Simulation summary

At the PBEsol on r²SCAN geometries level, an added Rh atom in a-Ta4N5 (initial guess: largest voids, structure relaxed, mean across sites) (remark: the same calculation in r2SCAN missed its lab check; a learned potential made the glass; an estimate, as the glass settled further at some sites; the glass settled further at some sites; single hops understate the barrier to diffusion) shows a solution energy at the easiest hop's saddle against bulk Rh of 1.42 eV.

At the r²SCAN level, an added In atom in a-Ru72B28 (initial guess: largest voids, structure relaxed, mean across sites) (remark: not checked against measurements; a learned potential made the glass; other atoms move most in some hops) shows a solution energy at the easiest hop's saddle against bulk In of 3.60 eV.

According to PBEsol on r²SCAN geometries, an added Ru atom in a-Ta50N32O18 (initial guess: largest voids, structure relaxed, mean across sites) (remark: the same calculation in r2SCAN missed its lab check; a learned potential made the glass; an estimate, as the glass settled further at some sites; other atoms move most in some hops; the glass settled further at some sites; single hops understate the barrier to diffusion) has a solution energy at the easiest hop's saddle against bulk Ru of 2.28 eV.

At the r²SCAN level, an extra Bi atom in amorphous Ru50Ti50 (relaxed from the largest voids, mean over sites) (remark: not checked against measurements; a learned potential made the glass; other atoms move most in some hops) shows a solution energy at the easiest hop's saddle against bulk Bi of 2.20 eV.

At the PBEsol on r²SCAN geometries level, an added Bi atom in a-Ru72B28 (initial guess: largest voids, structure relaxed, mean across sites) (remark: not checked against measurements; a learned potential made the glass; some hops end in hardly any well) shows a solution energy at the easiest hop's saddle against bulk Bi of 4.87 eV.

At the PBEsol on r²SCAN geometries level, an extra P atom in amorphous Ta4N5 (relaxed from the largest voids, mean over sites) (remark: the same calculation in r2SCAN missed its lab check; a learned potential made the glass; some hops don't start from their lowest state; some hops end in hardly any well; an estimate, as the glass settled further at some sites; single hops understate the barrier to diffusion) shows a solution energy at the easiest hop's saddle against bulk P of 1.52 eV.

According to RPBE on r²SCAN geometries, an added Rh atom in a-Ta36Si14N50 (initial guess: largest voids, structure relaxed, mean across sites) (remark: the same calculation in r2SCAN missed its lab check; a learned potential made the glass; the glass settled further at some sites; an estimate, as the glass settled further at some sites; single hops understate the barrier to diffusion) has a solution energy at the easiest hop's saddle against bulk Rh of 1.39 eV.

At the PBEsol on r²SCAN geometries level, an extra Ir atom in amorphous NbN (relaxed from the largest voids, mean over sites) (remark: the same calculation in r2SCAN missed its lab check; a learned potential made the glass; other atoms move most in some hops; an estimate, as the glass settled further at some sites; the glass settled further at some sites; single hops understate the barrier to diffusion) shows a solution energy at the easiest hop's saddle against bulk Ir of 2.49 eV.

According to r²SCAN, an added Zr atom in a-Ru80P20 (initial guess: largest voids, structure relaxed, mean across sites) (remark: not checked against measurements; a learned potential made the glass; other atoms move most in some hops) has a solution energy at the easiest hop's saddle against bulk Zr of 1.19 eV.

At the r²SCAN level, an added Mg atom in a-TiB2 (initial guess: largest voids, structure relaxed, mean across sites) (remark: this method missed its lab check; a learned potential made the glass; the glass settled further at some sites; other atoms move most in some hops; an estimate, as the glass settled further at some sites; single hops understate the barrier to diffusion) shows a solution energy at the easiest hop's saddle against bulk Mg of 4.32 eV.

According to RPBE on r²SCAN geometries, an added Pd atom in a-Ti37Al27C36 (initial guess: largest voids, structure relaxed, mean across sites) (remark: the same calculation in r2SCAN missed its lab check; a learned potential made the glass; an estimate, as the glass settled further at some sites; single hops understate the barrier to diffusion) has a solution energy at the easiest hop's saddle against bulk Pd of -0.17 eV.

According to RPBE on r²SCAN geometries, an added In atom in a-W4N (initial guess: largest voids, structure relaxed, mean across sites) (remark: the same calculation in r2SCAN missed its lab check; a learned potential made the glass; a lower path may be missing; other atoms move most in some hops; an estimate, as the glass settled further at some sites; single hops understate the barrier to diffusion) has a solution energy at the easiest hop's saddle against bulk In of 4.41 eV.

At the PBEsol on r²SCAN geometries level, an added Mg atom in a-W2N (initial guess: largest voids, structure relaxed, mean across sites) (remark: the same calculation in r2SCAN missed its lab check; a learned potential made the glass; the glass settled further at some sites; an estimate, as the glass settled further at some sites; single hops understate the barrier to diffusion) shows a solution energy at the easiest hop's saddle against bulk Mg of 1.60 eV.

According to PBEsol on r²SCAN geometries, an added Zn atom in a-Ru80P20 (initial guess: largest voids, structure relaxed, mean across sites) (remark: not checked against measurements; a learned potential made the glass; some hops end in hardly any well) has a solution energy at the easiest hop's saddle against bulk Zn of 1.82 eV.